DFT results

crystal & symmetry & case & functional & result \\
\hline
HfNbC & R3m, rhombohedral & - & DFT-HSE06 & mean density of states in a window of roughly ±0.2 eV centred on EF 0.507 states/eV per atom; ⟨vF⟩ 5.060 10⁵ m/s \\
FeNiCu2 & I-4m2, tetragonal & - & DFT (LDA) & mean density of states in a window of roughly ±0.2 eV centred on EF 0.884 states/eV per atom; ⟨vF⟩ 2.582 10⁵ m/s; spin polarization near the Fermi level -64.10 %; largest atomic spin magnetic moment 2.708 μ_B \\
TiMoN2 & Pnnm, orthorhombic & - & OFR2 & mean density of states in a window of roughly ±0.2 eV centred on EF 0.390 states/eV per atom \\
TaWMo2N4 & P-3m1 & at 3 GPa & r2SCAN+SOC & mean density of states in a window of roughly ±0.2 eV centred on EF 0.321 states/eV per atom \\